{"compound": "clean C54 TiSi2(001) surface", "system": "N atom (bonded to 2 C and Sn; one of 2 alike) of intact adsorbed Sn(NMe2)4, surface coverage 0.64 nm⁻²", "method": "r²SCAN ΔSCF on r²SCAN+rVV10 geometries", "remark": "its lab check passed, but had no case like this; the thin slab distorts; the surface is metastable, as it has a lower form; partly dissociated, with a bond stretched by over 18%; at best metastable, as a reacted form is lower", "N 1s core-level binding energy relative to EF (calibrated against one experimental peak) [eV]": 397.81}
{"compound": "bare β-Si3N4(0001)", "system": "surface N atom (bonded to 2 Si, and to Zr of the adsorbate; 0.2 Å below the adsorbate-free surface's top heavy atom; one of 3 alike) beside intact adsorbed Zr(NEtMe)4, coverage 0.67 per nm²", "method": "PBEsol ΔSCF on r²SCAN+rVV10 geometries", "remark": "its lab check passed, but had no case like this; the surface is metastable, as it has a lower form; partly dissociated, with a bond stretched by over 18%", "binding energy Eb of the nitrogen 1s level with respect to the vacuum level of the surface without adsorbates (calibrated to one measured line) [eV]": 402.10, "N 1s relative binding energy (substrate line set to zero) [eV]": -0.71}
{"compound": "bare, unpassivated (100) TiN", "system": "N atom (in C4H13N2Si; bonded to 2 C and Si, and to Ti of the surface) of the adsorbed product of the step SiH(NMe2)3 → SiH(NMe2)2* + NMe2*, surface coverage 0.86 nm⁻²", "method": "RPBE ΔSCF on r²SCAN+rVV10 geometries", "remark": "its lab check passed, but had no case like this; the program warned about the relaxation's electronic state; the product may have lower forms; the hole is probably overscreened in this small cell", "N 1s core-level binding energy relative to EF (calibrated against one experimental peak) [eV]": 399.26, "N 1s relative binding energy (substrate line set to zero) [eV]": 2.04}
{"compound": "1 ML H(fcc)/Ru(0001)", "system": "N atom (in a molecule with no bond to the surface; bonded to 2 N) of intact adsorbed benzotriazole, surface coverage 0.99 nm⁻²", "method": "RPBE ΔSCF on r²SCAN+rVV10 geometries", "remark": "its lab check passed, but had no case like this; a charge-transfer final state, so the main line may lie higher", "N 1s core-level binding energy relative to EF (calibrated against one experimental peak) [eV]": 399.54}